With DFT-r2SCAN, we obtain for an In atom (bonded to 6 O; 2.64 Å from the defect) at interstitial H (charge +1; as a hydroxyl; nearest metals In at 2.6 Å, In at 2.6 Å, Zn at 2.8 Å, Ga at 3.0 Å and Ga at 3.0 Å) in reduced-density amorphous InGaZnO₄ (ρ = 5.53 g cm⁻³) (remark: not checked against measurements; a learned potential made the glass; without the cell's charged background, about 0.2 eV higher per unit of positive charge; with the core hole its sign may differ) an In 1s BE shift (initial state only) vs. mean In BE of the defect-free film of 0.20 eV and an initial-state In 1s core-level shift (CLS) from the same atom's binding energy in the pristine structure of 0.34 eV.